First-principles data

1. tetragonal FeGaAl$_{2}$ (P4$_{2}$/mnm, no. 136): DFT (r2SCAN) D$_{calc}$ 4.86 g/cm³, cohesive energy 3.87 eV atom⁻¹
2. tetragonal Pb$_{2}$TiO$_{6}$ (P4$_{2}$/mnm, no. 136): r²SCAN+rVV10 D$_{calc}$ 8.14 g/cm³, decomposition energy ΔE$_{d}$ (compound minus competing phases) 45 meV per atom, cohesive energy 4.90 eV atom⁻¹
3. rhombohedral MgFeCo$_{2}$ (R$\bar{3}$m, no. 166): DFT (r2SCAN) D$_{calc}$ 6.15 g/cm³, decomposition energy ΔE$_{d}$ (compound minus competing phases) 167 meV per atom, cohesive energy 3.90 eV atom⁻¹, density of states at the Fermi level 0.66 per eV per atom
4. trigonal Mg$_{3}$NiAlMo$_{6}$N$_{12}$ (P312, no. 149): DFT (r2SCAN) D$_{calc}$ 6.68 g/cm³, decomposition energy ΔE$_{d}$ (compound minus competing phases) 31 meV per atom, cohesive energy 5.39 eV atom⁻¹, density of states at the Fermi level 0.11 per eV per atom